Computed values

Formula & System & Functional & Remark & Result \\
\hline
TiN(111) terminated by a full O overlayer where the next N plane would sit, with one H per three O & reaction O-[C6H11]* + HfCl4 → O-HfCl3* + [C6H11]Cl at a full inhibitor layer of 3-hexyne (bound by hexyne + H* → C6H11*; 3.1 per nm²), less one molecule per cell,, 1.62 nm² surface unit cell & optB88-vdW//r²SCAN+rVV10 & not checked against measurements; from a constrained structure, not a true saddle & energy of the transition state with respect to the separated reactants 3.12 eV; Ea from the adsorbed state 3.81 eV \\
clean tungsten (110) surface & reaction C8H20NSi* → CH2* + C7H18NSi* at a full inhibitor layer of (tert-butyl)(dimethylamino)dimethylsilane (bound by SiMe2(tBu)(NMe2) → SiC8H20N* + ½ H2; 2.0 per nm²), 1.48 nm² surface unit cell & transition-state theory on optB88-vdW//r²SCAN+rVV10 & r2SCAN+rVV10 missed its lab check on layers' densities and losses; faster ways of decomposing weren't searched; the product can fall back, so it assumes a further step that takes 1 s; the products may lie far above their lowest places; with estimated vibrations & log10 of the net turnover frequency in s⁻¹ at 150 °C, neglecting competing reactions -1.3; log10 of the net turnover frequency in s⁻¹ at 250 °C, neglecting competing reactions -1.2; log10 of the net turnover frequency in s⁻¹ at 350 °C, neglecting competing reactions -1.0; log10 of the net turnover frequency in s⁻¹ at 450 °C, neglecting competing reactions -1.0 \\
wz-CoO(0001) with 5.7 bridging OH nm⁻², as a model of the native oxide on cobalt & reaction [C2H5O]* + Ru(tmm)(CO)3 → [C2H5O]Ru(tmm)(CO)2* + CO (Ru(tmm)(CO)3 = tricarbonyl(trimethylenemethane)ruthenium) at a full inhibitor layer of ethanol (bound by EtOH + OH* → C2H5O* + H2O; 5.7 per nm²), less one molecule per cell,, in-plane cell area 1.40 nm², pressure of the gas 10 Pa & transition-state theory on optB88-vdW//r²SCAN+rVV10 & not checked against measurements; from a constrained structure, not a true saddle; other bonds change too; this method nearly closes the oxide's gap; with estimated vibrations & log10[k(250 °C)/s⁻¹] for the adsorbed precursor state reacting -17.5 \\
clean ruthenium (0001) surface & reaction [C8H18O3P]* + HfCl4 → Cl* + [C8H18O3P]HfCl3* at a full inhibitor layer of octylphosphonic acid (bound by OctPO3H2 → PC8H18O3* + ½ H2; 5.7 per nm²), in-plane cell area 1.57 nm², pressure of the gas 10 Pa & transition-state theory on r²SCAN+rVV10 & not checked against measurements; a lower path may exist; from a constrained structure, not a true saddle; the final products' energy is unknown; the top may be a constrained point on the way into the layer; with estimated vibrations & log10 of the net turnover frequency in s⁻¹ at 150 °C, neglecting competing reactions -38.1; log10 of the net turnover frequency in s⁻¹ at 250 °C, neglecting competing reactions -30.9; log10 of the net turnover frequency in s⁻¹ at 350 °C, neglecting competing reactions -26.0 \\
methylated amorphous SiO2 (a model of SiOCH), with 2.8 Si-CH3 and 1.4 OH per nm² & Co(CO)3(NO) adsorbed on a full inhibitor layer of (dimethylamino)trimethylsilane (bound by SiMe3(NMe2) + H* → SiC3H9* + C2H7N; 0.7 per nm²), 1.45 nm² cell & ωB97M-V//r²SCAN+rVV10 & not checked against measurements; its electronic state is in doubt; one patch of a glass that a learned potential made; the slab may have a lower form & E_ads of the molecule (negative = bound) -0.58 eV \\
amorphous HfO2 with 6.7 OH per nm² & reaction Hf(NMe2)4 → HfC8H24N4(H)* (in which the surface's O-H bond parts, with what it took from the surface in brackets; Hf(NMe2)4 = tetrakis(dimethylamido)hafnium) at a full inhibitor layer of butanoic acid (bound by nPrCOOH + OH* → C4H7O2* + H2O; 5.0 per nm²), less one molecule per cell,, 1.19 nm² cell & optB88-vdW//r²SCAN+rVV10 & not checked against measurements; a product has no bond to the surface, and might desorb; one patch of a glass that a learned potential made & reaction energy from the separated reactants to the adsorbed products -0.44 eV \\
clean molybdenum (110) surface & reaction MoCl5 → MoCl4* + Cl* at a full inhibitor layer of (dimethylamino)dimethyl(3,3,3-trifluoropropyl)silane (bound by SiMe2(C2H4CF3)(NMe2) → SiC7H15NF3* + ½ H2; 2.0 per nm²), 1.54 nm² surface unit cell & optB88-vdW//r²SCAN+rVV10 & not checked against measurements; other bonds change too & reaction energy from the separated reactants to the adsorbed products -5.17 eV \\
amorphous WO3 with a surface OH density of 4.1 per nm², a proxy for native tungsten oxide, with the product of O-H* + MoOCl4 → O-MoOCl3* + HCl in place & H2 adsorbed, 1.46 nm² surface unit cell & transition-state theory on optB88-vdW//r²SCAN+rVV10 & not checked against measurements; one patch of a glass that a learned potential made; the precursor's own reaction is doubtful; the reference surface relaxed to a lower form & activation energy for molecular desorption from the Arrhenius equation at 250 °C 0.05 eV; common logarithm of k_des in s⁻¹ for the molecularly adsorbed species leaving intact at 150 °C 12.3; common logarithm of k_des in s⁻¹ for the molecularly adsorbed species leaving intact at 250 °C 12.4; common logarithm of k_des in s⁻¹ for the molecularly adsorbed species leaving intact at 350 °C 12.5; common logarithm of k_des in s⁻¹ for the molecularly adsorbed species leaving intact at 450 °C 12.5 \\
amorphous Si3N4 slab terminated by F (4.3 per nm²) and NH (4.3 per nm²) & reaction N-H* + Ru(dmbd)(CO)3 → N-Ru(CO)3(dmbd·H)* (Ru(dmbd)(CO)3 = tricarbonyl(2,3-dimethylbutadiene)ruthenium), 1.16 nm² surface unit cell & rev-vdW-DF2//r²SCAN+rVV10 & not checked against measurements; its edge-sharing tetrahedra may be unusually reactive; one patch of a glass that a learned potential made; the slab has a lower form & reaction energy from the separated reactants to the adsorbed products -0.02 eV \\
clean copper (111) surface & (2,4-dimethylpentadienyl)(ethylcyclopentadienyl)ruthenium adsorbed on a full inhibitor layer of acetylacetone (enol) (bound by Hacac → C5H7O2* + ½ H2; 2.7 per nm²), 1.48 nm² surface unit cell & transition-state theory on r²SCAN+rVV10 & not checked against measurements; with estimated vibrations & activation energy for molecular desorption from the Arrhenius equation at 250 °C 0.61 eV; log10 of the pre-exponential for desorption of the adsorbed molecule without reaction, in s⁻¹, at 250 °C 18.9; common logarithm of k_des in s⁻¹ for the molecularly adsorbed species leaving intact at 150 °C 11.6; common logarithm of k_des in s⁻¹ for the molecularly adsorbed species leaving intact at 250 °C 13.0 \\
clean, unfunctionalized surface of amorphous Al2O3 & reaction HfCl4 → HfCl3* + Cl* at a full inhibitor layer of aniline (bound by aniline → C6H6N* + H*; 2.7 per nm²), 1.11 nm² surface unit cell & optB88-vdW//r²SCAN+rVV10 & not checked against measurements; one patch of a glass that a learned potential made & energy of the transition state with respect to the separated reactants 0.65 eV; Ea from the adsorbed state 2.01 eV; inhibitor-induced shift in transition-state energy (inhibited minus uninhibited surface, each at its best site) 3.08 eV \\
OH-terminated wurtzite ZnO(0001) with a bridging hydroxyl density of 5.6 nm⁻² & reaction O-[C3H9Si]* + HfCl4 → O-HfCl3* + [C3H9Si]Cl at a full inhibitor layer of (dimethylamino)trimethylsilane (bound by SiMe3(NMe2) + H* → SiC3H9* + C2H7N; 2.8 per nm²), in-plane cell area 1.44 nm², pressure of the gas 10 Pa & transition-state theory on optB88-vdW//r²SCAN+rVV10 & not checked against measurements; from a constrained structure, not a true saddle; the polar slab has an unscreened field; the top may be a constrained point on the way into the layer; with estimated vibrations & log10 of the net turnover frequency in s⁻¹ at 150 °C, neglecting competing reactions -4.7; log10 of the net turnover frequency in s⁻¹ at 250 °C, neglecting competing reactions -4.0; log10 of the net turnover frequency in s⁻¹ at 350 °C, neglecting competing reactions -3.4 \\